Computed values

compound	space group	method	quadrupole splitting of ¹¹⁹Sn [mm/s]
Sn(BF4)2	I4/m	r2SCAN meta-GGA	0.03